Simulation summary

- bilayer GaSe (parallel, AbbA BccB → AbbA CaaC sliding), strain: +4% biaxial, stacking order: bottom → top, anions: uppercase: optB86b-vdW (remark: the same calculation in r2SCAN+rVV10 missed its lab check; sensitive to the choice of valence shells) shear soliton width (Frenkel-Kontorova model) 3.62 nm
- (101) surface of α-cristobalite SiO₂ with a single-silanol density of 4.9 nm⁻², C atom (in C7H14HfN3; bonded to 3 H and N; one of 2 alike) of the adsorbed product of the step O-Hf(C5H5)(NMe2)2* + N2H4 → O-Hf(C5H5)(NMe2)(NHNH2)* + HNMe2 (earlier: HfCp(NMe2)3 binds at O-H and loses NMe2 as HNMe2), θ = 0.61 nm⁻²: r2SCAN+rVV10 (remark: the product may have lower forms) shortest C–H bond 1.09 angstrom, longest C–H bond length 1.10 angstrom, d_C-N 1.46 angstrom, height h above the top non-H atom of the adsorbate-free slab 2.2 angstrom